Simulation summary

DFT (r2SCAN) gives the 99Ru Mössbauer spectrum of Zr2FeRu5B2 [P4/mbm] a site-averaged isomer shift δ$_{IS}$ (rel. to Ru metal) of -0.15 mm/s.
DFT (r2SCAN) predicts that Ru-99 Moessbauer spectrometry of AlRu$_{4}$Sc$_{3}$ [Pmmm] has a site-averaged isomer shift δ$_{IS}$ (rel. to Ru metal) of -0.22 mm/s.
DFT (r2SCAN) predicts that the 99Ru Mössbauer spectrum of Sc2CrRu5B2 [P4/mbm] has a site-averaged isomer shift δ$_{IS}$ (rel. to Ru metal) of -0.09 mm/s.
DFT (r2SCAN) predicts that Ru-99 Moessbauer spectrometry of RhRu$_{5}$ [Cm] has a site-averaged isomer shift δ$_{IS}$ (rel. to Ru metal) of 0.01 mm/s.
DFT (r2SCAN) gives Ru-99 Moessbauer spectrometry of IrRu$_{11}$Ba$_{20}$O$_{48}$ [Pm] a site-averaged isomer shift δ$_{IS}$ (rel. to Ru metal) of -0.01 mm/s.
DFT (r2SCAN) gives Ru-99 Moessbauer spectrometry of Ru$_{5}$V$_{4}$Ti [P4/mmm] a site-averaged isomer shift δ$_{IS}$ (rel. to Ru metal) of 0.06 mm/s.
DFT (r2SCAN) gives Ru-99 Moessbauer spectrometry of Ru$_{6}$La$_{2}$CaP$_{6}$ [Immm] a site-averaged isomer shift δ$_{IS}$ (rel. to Ru metal) of -0.41 mm/s.
DFT (r2SCAN) predicts that the 99Ru Mössbauer spectrum of Er2Ru3Ge5 [Ibam] has a site-averaged isomer shift δ$_{IS}$ (rel. to Ru metal) of -0.44 mm/s.